First-principles data

Compound  System  Theory  Remark  lg(k_rev/s⁻¹) at 300 °C, site-normalised, unit coverages
H2O2* → OOH* + H* on Mo(110) already carrying 10.7 × 10¹⁴ O adatoms/cm²  cell cross-section 1.12 nm^2  harmonic transition-state theory on RPBE//rev-vdW-DF2  the layer rearranges into a lower form than its reference; a bond is so stretched that an adsorbate may be little more than its pieces; a pose with a barely broken bond is lower; includes a transfer of charge that depends on the cell, and is probably overstated; an adsorbed state may be short-lived; the layer has a lower arrangement that the search missed; only an estimate, as no saddle converged  -5.7